Simulation summary

When germanium diselenide in No. 186 is calculated with LDA (remark: doubtful: it relaxed to a cell whose proportions differ from the given one's by over 8%), the mean atomic volume is 20.9 Å^3/atom.
We ran HSE06 on Cs2MoF5 in P4/mmm (remark: not the ground state) and found that its mean atomic volume is 23.8 Å^3/atom.
We ran r2SCAN on monoclinic copper germanium sulfide and found that its mean atomic volume is 18.3 Å^3/atom.
When TaW2C2 in No. 71 is calculated with HSE06, the mean atomic volume is 11.9 Å^3/atom.
We ran SevenNet-l3i5 (machine-learned potential) on CdPb2S3 in No. 71 (-0.8% (001) biaxial strain) and found that its mean atomic volume is 24.7 Å^3/atom.
We ran MACE-MPA-0 (machine-learned potential) on Pb3ZnS3Se in P3m1 and found that its mean atomic volume is 31.7 Å^3/atom.
We ran rSCAN on Rb2SeBr4 in I4/mmm (-1% biaxial strain in the (110) plane) and found that its mean atomic volume is 37.9 Å^3/atom.
We ran PET-OMAD-S (machine-learned potential) on SnGeSi2O8 in Cmmm and found that its mean atomic volume is 9.3 Å^3/atom.
When Y2NBi in No. 129 is calculated with HSE06, the mean atomic volume is 23.3 Å^3/atom.
We ran N12 on W2NbCN2 in Imm2 and found that its mean atomic volume is 10.9 Å^3/atom.
When CaYAuTe3 in No. 63 is calculated with PET-MAD-S 1.6 (machine-learned potential), the mean atomic volume is 29.2 Å^3/atom.
We ran PBEsol+D4 on BrCl in Cmcm (-0.5% biaxial strain in the (100) plane) (remark: doubtful: it relaxed to a cell whose proportions differ from the given one's by over 8%) and found that its mean atomic volume is 27.2 Å^3/atom.